Simulation summary

Calculations on CaY$_2$Te$_3$ (space group P$\bar{3}$m1, #164) with r²SCAN+rVV10 yield a N(E$_F$) with SOC of 0.39 per eV per atom.
With r²SCAN, we obtain for Rb$_8$Au$_5$Cl (space group I$\bar{4}$, #82) a N(E$_F$) with SOC of 0.70 per eV per atom.
With r²SCAN, we obtain for In$_7$Sn$_2$ (space group P$\bar{3}$1m, #162) a N(E$_F$) with SOC of 0.50 per eV per atom.
Calculations on YbPtIn$_4$ (space group Cmcm, #63) with r²SCAN yield a N(E$_F$) with SOC of 0.83 per eV per atom.
Calculations on Tl$_3$Pu$_2$SnTe$_6$ (space group C2/m, #12) with r²SCAN+rVV10 yield a N(E$_F$) with SOC of 0.32 per eV per atom.
Calculations on HfZrIrPd (space group F-43m) with r²SCAN yield a N(E$_F$) with SOC of 0.75 per eV per atom.
Calculations on Tm5Si2Sb2 (space group Cmce) with r²SCAN yield a N(E$_F$) with SOC of 0.59 per eV per atom.
With r²SCAN, we obtain for Fe$_3$NiSb$_4$ (space group P2/m, #10) a N(E$_F$) with SOC of 0.53 per eV per atom.
Calculations on Pd3ZnSb (space group P21/m) with r²SCAN yield a N(E$_F$) with SOC of 0.38 per eV per atom.
Calculations on Fe$_3$Pt (space group Pmmm, #47) with r²SCAN yield a N(E$_F$) with SOC of 0.56 per eV per atom and an atomization energy per atom with SOC of 4.91 eV/atom.
Calculations on Sr$_2$PdAg$_3$Sb$_4$ (space group P$\bar{4}$m2, #115) with r²SCAN+rVV10 yield a N(E$_F$) with SOC of 0.33 per eV per atom.
With r²SCAN, we obtain for BaAu$_5$Ga$_2$ (space group Pnma, #62) a N(E$_F$) with SOC of 0.32 per eV per atom.